Simulation summary

1. Ca2Rh2In (C2/c): r2SCAN meta-GGA G 28 GPa, Young's modulus of elasticity 75 GPa
2. CrMoO$_{4}$ (C2/m, No. 12): r²SCAN+U ΔG_OH* 0.27 eV, O₂ evolution overvoltage 0.42 V, ΔG(OH* → O*) 1.49 eV, abs(ΔG_O* − ΔG_OH* − 1.6 eV) 0.11 eV
3. Sc2Ge2O7 (Fd-3m): r2SCAN meta-GGA ε$_{inf}$ 4.41, lowest optical phonon frequency at Γ -19 1/cm, maximum phonon frequency ω$_{max}$ at Γ (with NAC) 836 1/cm
4. YAl$_{2}$C$_{2}$ (0001) (P6$_{3}$/mmc, No. 194): r2SCAN meta-GGA surface formation energy 1.30 J/m²
5. NaLi$_{2}$In$_{3}$Rh$_{4}$F$_{24}$ (R$\bar{3}$, No. 148): HSE06 hybrid DFT calculated bandgap energy 3.76 eV
6. Ti$_{13}$Se$_{10}$S$_{16}$ (P$\bar{3}$m1, No. 164): r²SCAN+rVV10 mean atomic volume 20.2 A^3/atom
7. Ti(IO3)4 (P-1): r²SCAN+rVV10 electron DOS mass 0.96 m_0, hole DOS mass 5.33 m_0, smallest splitting between the lowest and next conduction bands near the conduction band minimum 0.22 eV, lightest principal electron mass 0.47 m_0, maximum directional electron effective mass 2.12 m_0, energy separation between the CBM and the opposite-spin conduction band edge 0.00 eV
8. MgHfS$_{2}$ (P6$_{3}$/mmc, No. 194): r2SCAN meta-GGA calculated minimum direct energy gap 1.22 eV
9. Ta$_{2}$MoPb (P4/nmm, No. 129): r2SCAN meta-GGA mean atomic volume 20.6 A^3/atom
10. K$_{2}$Mo$_{3}$Te$_{4}$ (Pm$\bar{3}$m, No. 221), V$_\text{Te}$ (q = 0) center, under tellurium-rich conditions: r2SCAN meta-GGA formation energy E$_{f}$ 2.79 eV
11. Mg$_{2}$SnIrSbO$_{8}$ (C2, No. 5): HSE06 hybrid DFT mean atomic volume 11.8 A^3/atom
12. MgIn$_{2}$Ti(BO$_{3}$)$_{4}$ ($\bar{1}$12) (P$\bar{1}$, No. 2): r2SCAN meta-GGA surface formation energy 0.94 J/m²
13. BaSrAu4O8 (I-4): r2SCAN meta-GGA E$_{form}$ -1.22 eV atom⁻¹
14. ZnWN$_{2}$ (P6$_{3}$/mmc, No. 194): HSE06 hybrid DFT calculated bandgap energy 1.22 eV
15. HfSnO4 (P2/m): r2SCAN meta-GGA bulk modulus B 216 GPa
16. La$_{2}$IrSi$_{3}$ (Fmmm, No. 69), V$_\text{La}$ (q = 0) center, under lanthanum-rich conditions: r²SCAN+rVV10 formation energy E$_{f}$ 5.23 eV
17. NiPt$_{2}$Si$_{3}$ (230) (Pnma, No. 62), spin-unpolarized: r2SCAN meta-GGA work function Φ 5.17 eV
18. YCo (R$\bar{3}$m, No. 166): r2SCAN meta-GGA bulk modulus B 59 GPa
19. Lu$_{2}$NiAl (110) (Fm$\bar{3}$m, No. 225): r2SCAN meta-GGA surface formation energy 1.22 J/m²
20. RbScTe2 (I4/mcm), (301) surface: r²SCAN+rVV10 surface formation energy 0.36 J/m²
21. K$_{2}$MoO$_{3}$S (C2/m, No. 12): G0W0 from r²SCAN minimum direct G0W0 band gap (r2SCAN starting point) 5.53 eV, r2SCAN-based G0W0 direct–fundamental gap difference 0.00 eV
22. As2BrCuFInO4 (#2): r²SCAN+rVV10 bulk modulus B 31 GPa
23. Sc$_{2}$Au$_{2}$InSn (P$\bar{4}$m2, No. 115): r2SCAN meta-GGA E$_{form}$ -0.78 eV atom⁻¹
24. MnCo$_{2}$Ni$_{2}$Al$_{5}$ (11$\bar{2}$0) (R$\bar{3}$m, No. 166): r2SCAN meta-GGA surface formation energy 1.81 J/m²